[HSE06 on r2SCAN geometries] amorphous-phase InGaZnO4, H atom (neighbours Zn at 1.66 Å (which has 3 O), Zn at 1.72 Å (3 O); nearest O at 2.91 and 2.95 Å) at an O vacancy holding two H (charge +2; as one H on metal and a hydroxyl; the missing O was bonded to 1 Ga and 3 Zn; nearest metals Zn at 1.8 Å, Zn at 1.9 Å, Zn at 2.7 Å, Ga at 3.1 Å and In at 3.4 Å) (remark: such values missed their lab check, which had only other elements; a learned potential made the glass; the sign means little, as η is near 1): quadrupolar coupling C_Q(²H) = -0.043 MHz, EFG tensor asymmetry = 0.95